Simulation summary

Q: What does PBEsol give for Al3As4Ga2P in #44 (on the lattice of In2Al3PAs4)?
A: The calculated VBM–CBM gap is 0.77 eV.

Q: What does HSE06 give for Br5Cs2Li2Na in #1?
A: The calculated VBM–CBM gap is 5.44 eV.

Q: What does mBEEF give for C4SiTi3 in #187 (on the lattice of Ge3SiC4)?
A: The calculated VBM–CBM gap is 0.00 eV.

Q: What does HSE06 give for FeMg2O6Ru in #146 (R3 order with 77% unlike pairs) (remark: doubtful)?
A: The calculated VBM–CBM gap is 1.93 eV.

Q: What does r²SCAN give for PtI3 in P321?
A: The calculated VBM–CBM gap is 0.00 eV.

Task: estimate the HSE06 result for GdTaO4 (gadolinium tantalate) in #88.
Answer: calculated VBM–CBM gap 6.14 eV

Q: What does HSE06 give for Au8Cu2Mn in #12?
A: The calculated VBM–CBM gap is 0.00 eV.

Q: What does LDA give for paramontroseite VO2 in Pnma (-2% uniaxial strain along [001])?
A: The calculated VBM–CBM gap is 0.00 eV.
Experimentally, unstrained VO2 (P21/c) has a band gap of 0.7 eV (300 K).

Q: What does DD-r2SCANH give for Br2H2OSZr2 in #6 (+3.6% shear strain between [100] and [010])?
A: The calculated VBM–CBM gap is 3.63 eV.

Q: What does GW (G₀W₀@r2SCAN) give for CsH5P2O8 in P-1 (+1.5% biaxial strain in the (100) plane)?
A: The calculated VBM–CBM gap is 8.89 eV.

Q: What does PBEsol give for PbMoF6 in P312 (+1.5% uniaxial strain along [0001])?
A: The calculated VBM–CBM gap is 0.00 eV.

Q: What does GW (G₀W₀@HSE06) give for K2NiF4-type rubidium tetrafluorozincate in #139?
A: The calculated VBM–CBM gap is 8.70 eV.

Q: What does HISS give for MgN5Ti4 in #71?
A: The calculated VBM–CBM gap is 0.00 eV.

Q: What does PBEsol give for chalcopyrite copper indium diselenide in #122 (+3.6% shear strain between [001] and [100])?
A: The calculated VBM–CBM gap is 0.00 eV.
As measured, unstrained CuInSe2 (I-42d) has a band gap of 1.03 eV.

Q: What does revPBE0 give for SrAu2GeO4 in I222?
A: The calculated VBM–CBM gap is 2.13 eV.

Task: estimate the LDA result for CaPPd in #194 (-1% biaxial strain in the (10-10) plane).
Answer: calculated VBM–CBM gap 0.00 eV